| crystal | symmetry | system | method | remark | result |
|---|---|---|---|---|---|
| Cd4HgO5 | I4/m | - | DFT (PBEsol) | - | density of states within about 0.2 eV of the Fermi level 0.165 states/eV per atom; shear modulus (Hill average) 39.88 GPa; Young's modulus (Hill average) 109.5 GPa; elastic constant C11 190.3 GPa; elastic constant C12 117.0 GPa; elastic constant C13 116.3 GPa |
| Hf2TiNbN | P4/mmm | - | HSE06 hybrid DFT | - | volume 16.5 Å³/atom |
| Ag3NbS4 | P-43m | - | vdW-DF | - | elastic constant C44 4.97 GPa; Poisson's ratio (Hill average) 0.340; longitudinal speed of sound in a polycrystal 3.079 km/s; transverse speed of sound in a polycrystal 1.516 km/s; elastic Debye temperature 164.9 K |
| Rb2CaThO4 | P2/m | +3.6% biaxial strain parallel to (010) | DFT (PBEsol) | without LO-TO splitting | highest zone-center phonon 502 cm-1 |
| Hg2Cu3S3Te2 | R3m | - | HSE06 hybrid DFT | - | formation energy -0.09 eV/atom |
| Pb4MgSe5 | R-3m | - | DFT (PBEsol) | - | bulk modulus 56 GPa |
| RbKO | R-3m | - | DFT (PBEsol) | - | bulk modulus 28 GPa |
| Ga2GeSe | I-42d | with the lattice vectors of Ga2GeS | HSE06 hybrid DFT | - | calculated smallest direct gap 1.677 eV |
| RbMg4Bi3 | P4/mmm | - | r2SCAN meta-GGA | - | density 5.122 g/cm³; mean distance to the nearest neighbour 3.056 Å; lattice constant a 4.791 Å; mean distance from the Bi site to its first shell of neighbours 2.966 Å |
| CsCuS | Cmcm | -1.2% [010] uniaxial strain | r2SCAN meta-GGA | - | longest distance from S to its first shell of neighbours 2.143 Å; mean transverse strain 0.438 % |
| Sc5SbAs4 | Immm | - | PET-OMAD-S (machine-learned potential) | - | volume 20.7 Å³/atom |
| Ba2GaBiO6 | Fm-3m | - | DFT (PBEsol) | - | shear modulus (Hill average) 78.10 GPa; Young's modulus (Hill average) 195.3 GPa; elastic constant C11 216.9 GPa; elastic constant C12 86.95 GPa; elastic constant C44 88.33 GPa; Poisson's ratio (Hill average) 0.250 |
| V2Mn3 | I4/mmm | - | r2SCAN meta-GGA | doubtful: a missing or small moment may come from starting with too little spin, or none | formation energy 0.03 eV/atom |
| Ga3AsSb2 | P3m1 | - | DFT-LDA | - | density of states within about 0.2 eV of the Fermi level 0.035 states/eV per atom |
| AgNaSn2F6 | R3 | - | HSE06 hybrid DFT | - | calculated smallest direct gap 4.422 eV |
| TiIrRhCd | I-4m2 | with the lattice vectors of TiIrRhIn | r2SCAN+SOC | - | density of states within about 0.2 eV of the Fermi level 0.420 states/eV per atom; mean Fermi velocity 5.527 10⁵ m/s |